First-principles data

Crystal & Symmetry & Case & Method & Result \\
\hline
Zn2SSe & P3m1 & at 1 GPa & r2SCAN & change in volume -1.359 % \\
CsSrH2F & P4/mmm & +3% biaxial strain in the (001) plane & OFR2 & energy relative to the unstrained cell 5.058 meV/atom; mean in-plane stress, positive in tension 1.414 GPa \\